DFT results

[r2SCAN] Hf2NbVO8F2 (Cm), at 2 GPa: volume = 13.6 Å³ per atom